Computed values

shorted FeCAP made of (001)-oriented Pca21 ZrO₂ and (111)-oriented, titanium-terminated TiN electrodes, 8 cation planes thick, rock-salt TiN strained to fit the film, abrupt single-domain model, polarization counted from cubic fluorite, with 1 O added for each outermost cation at its top interface, polarized away from the top interface, at the interface that the polarization points away from by r2SCAN+rVV10 (remark: not checked against measurements) => surface density of contacts between the film's O and the electrode's Ti 40.0 per nm², min. contact length (film O to electrode Ti) 1.90 Å, ⟨d⟩ of O(film)–Ti(electrode) contacts 2.17 Å, surface density of contacts between the film's Zr and the electrode's Ti 27.5 per nm², min. contact length (film Zr to electrode Ti) 3.11 Å, ⟨d⟩ of Zr(film)–Ti(electrode) contacts 3.56 Å